{"formula": "MgSe₄Zn₃", "sg": "P4̄3m", "case": "substitutional Ca impurity at the Mg site (CaMg), an ordered alloy", "xc": "DD-RSH-CAM", "distance between Ca and its nearest neighbor Se in the 0 charge state [angstrom]": 2.73, "off-center displacement of Ca (charge state 0) [angstrom]": 0.01}